DFT results

DFT-PBEsol predicts that CdIr₂Sn₂ in P3̄m1 has an enthalpy of formation of -0.12 eV/atom.